Simulation summary

wurtzite AlN with Mg on 8.33% of the cation sites and Zr on 8.33% of the cation sites ((0001) film at -2% biaxial strain, one quasi-random Al40Mg4Zr4N48 cell) was studied in LDA (remark: the same calculation in r2SCAN+rVV10 missed its lab check), where its high-frequency relative permittivity ε_∞ perpendicular to c equals 4.89 and its extraordinary component of the high-frequency dielectric tensor, E ∥ c equals 5.18.
HCN adsorbed on Al-terminated RuAl(100) was studied in r2SCAN+rVV10//rev-vdW-DF2 (remark: the same calculation in rev-vdW-DF2 missed its lab check on binding energies), where its harmonic free energy of adsorption at 10 Pa and 200 °C equals -0.37 eV, its harmonic free energy of adsorption at 10 Pa and 300 °C equals -0.10 eV and its harmonic free energy of adsorption at 10 Pa and 400 °C equals 0.16 eV.
the Σ41 (338)[1-10] symmetric tilt grain boundary in bcc Mo was studied in r2SCAN (remark: this method missed its lab check), where its grain boundary energy equals 1.901 J m⁻² and its ΔV/A equals 0.26 Å.
the gas-phase dissociative ionization e⁻ + InMe(OH2) → In(OH2)⁺ + CH3 + 2 e⁻ was studied in r2SCAN-D4//ωB97X-D3(BJ) (remark: not checked against measurements), where its thermodynamic threshold energy at 0 K equals 7.27 eV.
Within optB88-vdW//rev-vdW-DF2, CHCHCHCC* → CHCHCH* + C2* on Si-terminated CoSi₂(111) with 16.1 preadsorbed Si atoms/nm² (1.12 nm² cell) (remark: not checked against measurements; the products may have a lower form, or attract) is found to have a reaction energy relative to isolated adsorbed species, without coadsorbate interactions of 1.36 eV.
the gas-phase reaction In(SiCl3)Cl2 → InCl2 + SiCl3 was studied in r2SCAN-D4//PBE0-D3(BJ) (remark: not checked against measurements), where its enthalpy of bond dissociation at 298 K equals 220.0 kJ mol⁻¹.
an isolated Na⁰–K⁰ atom pair (lowest electronic state found, spin-unrestricted) was studied in scalar-relativistic r2SCAN, where its ⟨S²⟩ at 2.6 Å equals 0.00 and its ⟨S²⟩ at 2.8 Å equals 0.00.
A C atom (bonded to 3 H and C) of intact adsorbed EtCOOH on dried amorphous SiO2, with strained, exposed Si and 1.4 free OH per nm² (coverage 0.69 per nm²) was studied in HSE06 ΔSCF on r2SCAN+rVV10 geometries (remark: its lab check passed, but had no case like this; one small patch, and a learned potential made the glass; the surface is metastable, as it has a lower form; at best metastable, as a reacted form is lower), where its C 1s core ionization energy (relative to the vacuum level of the surface with no adsorbate, calibrated using one experimental peak) equals 291.43 eV.